First-principles data

r²SCAN gives trigonal CoNiP2 (P-3m1, trigonal) a volume per atom of 12.0 Å^3/atom.